Calculated properties

Q: What does HSE06-D3(BJ)//r2SCAN+rVV10 give for the reaction Cl* + H* → HCl(g) (recombinative desorption) at neighbouring atoms of two dimers in one row (Si-Cl and Si-H) on otherwise H-covered Si(001)-2×1 with its in-plane lattice constant strained by −3.0% (2.22 nm² cell) (remark: r2SCAN+rVV10 missed its lab check on barriers; a state with two lone dangling bonds may have a lower, spin-polarized form; the saddle may be that of another motion)?
A: The activation barrier is 3.02 eV, the reverse barrier (from the adsorbed products) is 0.01 eV and the overall barrier (largest rise from any state to a later one, desorption included) is 3.20 eV.

Task: estimate the r2SCAN+rVV10 result for the etch step (*O)2SiF2 + CHF3(g) → (*O)SiF3 + *OCHF2 (CHF3 breaking the Si-O back bond; once the site has reacted with 1 HF) on (101)-oriented α-cristobalite SiO₂ with 4.9 single surface silanol groups per square nanometer (1.63 nm² cell) (remark: this method missed its lab check on barriers).
Answer: activation barrier (from the adsorbed state) 2.30 eV, transition-state energy (relative to the separated reactants) 2.01 eV, reverse barrier 2.10 eV and overall barrier (largest rise from any state to a later one) 2.30 eV